DFT results

HSE06 run on a-Si4N2O5, substitutional carbon on the nitrogen site (CN), mean over sites (remark: this method failed its lab check in oxides; a learned potential made the glass; HSE06 spreads holes too much in silica; the carrier often lies away from the defect) finished: charge-state transition level (0/+2) referenced to the VBM = 0.33 eV, charge-state transition level (0/+2) under the CBM = 5.12 eV
evGW0 run on RbAg2SbS4 (P3_221), on the r2SCAN+rVV10 structure finished: computed bandgap energy = 2.31 eV
r2SCAN run on Ba3YSn2O9 (P-3m1) finished: Curie temperature TC = 60 K
r2SCAN + spin-orbit coupling run on Fe4Ni7Zn (P-1) finished: MAE per unit volume = 0.20 MJ/m³, magnetocrystalline energy = 0.015 meV per magnetic atom, anisotropy field Ba = 0.36 T, magnetic hardness parameter = 0.36, upper bound on (BH)_max = 298 kJ/m³
r2SCAN+rVV10 run on FeIrBr6 (P-31c), 193Ir Mössbauer spectrum finished: ΔEQ(Ir) = 0.07 mm/s, main component Vzz of the EFG tensor at Ir = 0.49 ×10²¹ V/m², EFG asymmetry parameter η at the Ir site = 0.00
HSE06 + spin-orbit coupling run on BaF4 (P2_1/m), holes in the valence band finished: thermopower at 900 K for a doping level of 1e+18 cm⁻³ = 856 μV K⁻¹, thermopower at 900 K for a doping level of 1e+19 cm⁻³ = 657 μV K⁻¹, thermopower at 900 K for a doping level of 1e+20 cm⁻³ = 459 μV K⁻¹, thermopower at 900 K for a doping level of 1e+21 cm⁻³ = 259 μV K⁻¹
r2SCAN + spin-orbit coupling run on VCo2Ga3 (P4/mmm) finished: m_orb(Co) for M ∥ a = 0.048 μ_B
r2SCAN + spin-orbit coupling run on Co6Ge2Si (Amm2) finished: MAE per unit volume = 0.13 MJ/m³, magnetocrystalline energy = 0.014 meV per magnetic atom
r2SCAN+rVV10 run on CsHgPo (Immm) finished: main component Vzz of the EFG tensor at Hg = 52.9 ×10²¹ V/m², EFG asymmetry parameter η at the Hg site = 0.19
r2SCAN + spin-orbit coupling run on Hf4Co (I4/m) finished: orbital magnetic moment of hafnium with spins along [1 0.89 0] = -0.003 μ_B, orbital magnetic moment of cobalt with spins along [1 0.89 0] = 0.072 μ_B
r2SCAN run on KPt6AgB2 (P6/mmm) finished: main component Vzz of the EFG tensor at B = -0.17 ×10²¹ V/m², size of the B NMR quadrupolar coupling CQ = 0.171 MHz, highest-frequency B NQR line = 0.086 MHz
r2SCAN run on Mg2In9Ga (P4/mmm) finished: formation energy relative to the convex hull = 48 meV per atom